DFT results

## Mg2Pb3S4Se (R3m, no. 160)
r²SCAN+SOC results
electron effective mass: 0.89 electron masses

## Cs2SeN2 (R-3m, no. 166)
WC results
electron effective mass: 0.99 electron masses

## Rb2YBiTe4 (P2/m, no. 10)
AM05 results
remark: doubtful
electron effective mass: 0.22 electron masses

## Tl2In3P3S3 (Pm)
r²SCAN results
electron effective mass: 0.11 electron masses

## In2MnMgF6 (Fm-3m, no. 225)
r²SCAN results
electron effective mass: 0.43 electron masses

## InAsO4 (Cmmm, no. 65)
r²SCAN results
electron effective mass: 0.20 electron masses

## B6Sb5P (P31m, no. 157)
HSE06 results
electron effective mass: 0.29 electron masses

## Mg2HgZnTe2Se2 (Pmm2)
PBEsol results
electron effective mass: 0.10 electron masses